Calculated properties

orthorhombic Sr2Si in Pnma (temperature: 900, bands: hse06, doping: 20) was studied in Boltzmann transport with scattering in proportion to the density of states (r2SCAN's bands fitted to HSE06's, with spin-orbit coupling), where its thermopower at 900 K for electron doping of 10²⁰ cm⁻³ in the DOS scattering model equals -71 uV/K and its thermoelectric power for 10²⁰ holes/cm³ at 900 K in the DOS scattering model equals 240 uV/K.
rhombohedral Lu3Pd4 in No. 148 was studied in isotropic Eliashberg theory in r2SCAN, where its Tc (iso. Eliashberg, r2SCAN) equals 0.0 K.